formula	symmetry	case	theory	computed VBM–CBM gap [eV]
(110)-oriented Zr5Ru surface	P4/mmm	9.2 Å film	r²SCAN	0.00
(001)-oriented ordered Ge0.4Si0.6 surface	C2/c	12.4 Å film, hydrogen-capped	r²SCAN	1.33
Be4Sn4P4Bi3Sb	P1	-	GGA-PBEsol	0.00
Mo3VSe5Te3	Pm	-	DFT-LDA	0.00
(110)-oriented NbIr4Al5 surface	P4/mmm	8.4 Å film	HSE	0.00
Sc2InN3	Pmmn	-	HSE	2.03
Pb5SnSe5S	Pm	-	HSE	0.50
Y6AlTe2	P-62m	-	r²SCAN	0.00
BaLaNO	Pca21	(100) surface, 3.7 Å film	HSE	1.25
MgInSiN3	Cc	-	HSE	3.35
PdAg3	-	(100)-cut slab, about 12 Å thick ({0001} on the underlying hexagonal axes), with Zn for the outermost Ag	HSE	0.00
Sr2Ga2Ge	C2/m	-	HISS	0.00